Calculated properties

SnPt2Tm in P6_3/mmc
functional: r²SCAN
remark: 4f moments left out
net magnetization: 0.00 μ_B/atom

KTaS3 in P21
functional: r2SCAN+rVV10
net magnetization: 0.00 μ_B/atom

sodium manganese trichloride (NaMnCl3) in R-3
functional: r2SCAN+rVV10
net magnetization: 0.00 μ_B/atom

Ni3ZnO4 in Pm-3m
functional: r²SCAN
net magnetization: 0.00 μ_B/atom

YRbCs2F6 in P2_1/c
functional: r²SCAN
net magnetization: 0.00 μ_B/atom

Cs2FeO5As in Ama2
functional: r2SCAN+U
net magnetization: 0.00 μ_B/atom

BeNa2GeO4 in I-4
functional: GGA-PBE
net magnetization: 0.00 μ_B/atom

Zr2CsCl9 in P-6m2
functional: GGA-PBE
net magnetization: 0.00 μ_B/atom